First-principles data

Task: estimate the HSE06 on r2SCAN geometries result for an O atom (bonded to 3 Ga; 3.63 Å from the defect) at an O vacancy (charge 0; the missing O was bonded to 1 In and 2 Ga; nearest metals Ga at 1.6 Å, Ga at 1.8 Å, In at 2.3 Å, Zn at 2.9 Å and Zn at 3.0 Å) in amorphous InGaZnO4 (remark: such values missed their lab check; a learned potential made the glass).
Answer: ¹⁷O quadrupole coupling C_Q (eQV_zz/h) 5.29 MHz